{"formula": "(001) Ni4Au3 surface", "sg": "I4/mmm, no. 139", "case": "t_film = 12.1 Å", "xc": "r2SCAN+rVV10", "work function [eV]": 5.0}
{"formula": "(110) Cd2ZnSe3 surface", "sg": "Cmc21, no. 36", "case": "t_film = 8.2 Å", "xc": "r²SCAN", "surface energy [J/m2]": 0.3}
{"formula": "moganite (SiO2)", "sg": "C2/c", "case": "Br substituting for O (site 1 of 3), 1 in 24", "experimental value": "undoped SiO2 (phase not stated): band gap = 9.0 eV (indirect)", "xc": "DD-RSH-CAM", "remark": "doubtful", "calculated widest gap near the Fermi level [eV]": 5.218}
{"formula": "Co3Pd2Ni3", "sg": "R3m", "case": "(11-20) surface, 5.1 Å film", "xc": "r2SCAN+rVV10", "net moment [μB/atom]": 1.1}